{"compound": "HfPt3Se5Te3", "space_group": "P3m1", "system": "As_{Te} (site 2 of 3), 1/9 substitution", "method": "HSE06+D3(BJ)", "remark": "doubtful: it includes the strain energy of another functional's geometry", "energy of substitution [eV]": 0.64}
{"compound": "MgTi2C", "space_group": "R3m", "system": "N substituting for C, 1 in 7", "method": "GGA-PBEsol", "energy of substitution [eV]": -2.20}
{"compound": "full-Heusler MnCo2Si", "system": "Pd_{Co}, 1/16 substitution", "method": "HSE", "remark": "doubtful: it includes the strain energy of another functional's geometry", "energy of substitution [eV]": -0.90}
{"compound": "AuCu3", "space_group": "I4/mmm", "system": "Cd_{Cu} (site 1 of 2), 1/24 substitution", "method": "PET-MAD-S 1.6 (machine-learned potential)", "energy of substitution [eV]": 0.23}